Task: estimate the r²SCAN+rVV10 result for HoSbO$_{4}$ [No. 2].
Answer: average electron effective mass 0.50 m₀